According to r2SCAN meta-GGA, BaIn₂Pt₂ in I4/mmm (under an applied pressure of 3 GPa) has a lattice constant a of 4.498 angstrom, a unit-cell edge length c of 11.61 angstrom, a calculated density of 10.71 g/cc, an average nearest-neighbor distance ⟨d_NN⟩ of 2.855 angstrom and a mean bond length between the In site and its 4 nearest neighbours of 2.741 angstrom. At the r2SCAN meta-GGA level, LuTeH in P-6m2 shows a lattice constant a of 3.914 angstrom, a unit-cell edge length c of 4.146 angstrom, a calculated density of 9.165 g/cc, an average nearest-neighbor distance ⟨d_NN⟩ of 2.529 angstrom and a mean bond length at the Te site for 12-fold coordination of 3.067 angstrom. At the r2SCAN meta-GGA level, Al₃CaFe₂ in P4/mmm shows a lattice constant a of 3.107 angstrom, a unit-cell edge length c of 10.11 angstrom, a calculated density of 3.961 g/cc, an average nearest-neighbor distance ⟨d_NN⟩ of 2.662 angstrom, a shortest center-to-vertex distance in the Ca coordination polyhedron of 3.107 angstrom and a d_max from Ca to its first coordination shell of 3.222 angstrom. At the r2SCAN meta-GGA level, PbS₂ in Pnnm shows a lattice constant a of 5.421 angstrom, a unit-cell edge length b of 7.047 angstrom, a unit-cell edge length c of 4.421 angstrom, a calculated density of 5.335 g/cc and an average nearest-neighbor distance ⟨d_NN⟩ of 2.376 angstrom. At the r2SCAN+rVV10 level, BN in Fmm2 shows a lattice constant a of 2.502 angstrom, a unit-cell edge length c of 4.327 angstrom, a calculated density of 2.312 g/cc, an average nearest-neighbor distance ⟨d_NN⟩ of 1.443 angstrom, a shortest center-to-vertex distance in the B coordination polyhedron of 1.443 angstrom and a d_max from B to its first coordination shell of 1.444 angstrom. Measurements on BN (hexagonal B12) find a density of 2.25 g/cm³ (X-ray density). According to r2SCAN meta-GGA, ordered Mg₀.₂Cd₀.₈S in R3m has a lattice constant a of 4.126 angstrom, a unit-cell edge length c of 50.53 angstrom, a calculated density of 4.240 g/cc and an average nearest-neighbor distance ⟨d_NN⟩ of 2.515 angstrom. According to r2SCAN meta-GGA, MgMoRh2 in Cmmm has a lattice constant a of 4.036 angstrom, a unit-cell edge length b of 4.044 angstrom, a unit-cell edge length c of 7.198 angstrom, a calculated density of 9.219 g/cc, an average nearest-neighbor distance ⟨d_NN⟩ of 2.693 angstrom and a mean bond length at the Mo site for 12-fold coordination of 2.742 angstrom. According to r2SCAN meta-GGA, FeNaS₃ in R3̄ (biaxially strained by +2% in the (0001) plane) has a lattice constant a of 6.076 angstrom, a unit-cell edge length c of 18.28 angstrom, a calculated density of 2.984 g/cc, an average nearest-neighbor distance ⟨d_NN⟩ of 2.361 angstrom, a shortest center-to-vertex distance in the Na coordination polyhedron of 2.913 angstrom and a d_max from Na to its first coordination shell of 3.413 angstrom.